Calculated properties

According to r²SCAN, Mn23B2C4 (Imm2, #44) has a Mn 3d contribution to N(EF) in states per eV per Mn atom of 0.65, a B 2p contribution to N(EF) in states per eV per B atom of 0.14 and a C 2p contribution to N(EF) in states per eV per C atom of 0.11.

At the r²SCAN level, Na3Hg2IrO6 (C2/m, #12) shows a Hg 5d contribution to N(EF) in states per eV per Hg atom of 0.005, an Ir 5d contribution to N(EF) in states per eV per Ir atom of 0.25 and an O 2p contribution to N(EF) in states per eV per O atom of 0.035.

According to r²SCAN, Sc3Mg3Ag2 (Pmmm, #47) has a Sc 3d contribution to N(EF) in states per eV per Sc atom of 1.14 and an Ag 4d contribution to N(EF) in states per eV per Ag atom of 0.053.

At the r²SCAN level, NbFe6Ge6 (P6/mmm, #191) shows a Nb 4d contribution to N(EF) in states per eV per Nb atom of 1.09, a Fe 3d contribution to N(EF) in states per eV per Fe atom of 0.65, a Ge 4s contribution to N(EF) in states per eV per Ge atom of 0.028 and a Ge 4p contribution to N(EF) in states per eV per Ge atom of 0.16.

According to r²SCAN, Y3Pd4Sn4 (Immm, #71) has an Y 4d contribution to N(EF) in states per eV per Y atom of 0.65, a Pd 4d contribution to N(EF) in states per eV per Pd atom of 0.24, a Sn 5s contribution to N(EF) in states per eV per Sn atom of 0.026 and a Sn 5p contribution to N(EF) in states per eV per Sn atom of 0.33.

According to r²SCAN, Pr5B2C5 (P4/ncc, #130) has a Pr 5d contribution to N(EF) in states per eV per Pr atom of 0.57, a B 2p contribution to N(EF) in states per eV per B atom of 0.091 and a C 2p contribution to N(EF) in states per eV per C atom of 0.14.

According to r²SCAN, Sr2MgAl3 (R-3m) has a Sr 4d contribution to N(EF) in states per eV per Sr atom of 0.55 and an Al 3p contribution to N(EF) in states per eV per Al atom of 0.51.

According to r²SCAN, V2Co3Ni3 (Pmmm, #47) has a V 3d contribution to N(EF) in states per eV per V atom of 0.77, a Co 3d contribution to N(EF) in states per eV per Co atom of 0.52 and a Ni 3d contribution to N(EF) in states per eV per Ni atom of 0.42.